Computed values

## Ti5N2 (space group C2/c)
r2SCAN results
shear modulus of elasticity: 97 GPa
elastic modulus (E): 247 GPa

## gamma′-Pt3Al
r2SCAN results
shear modulus of elasticity: 101 GPa
elastic modulus (E): 266 GPa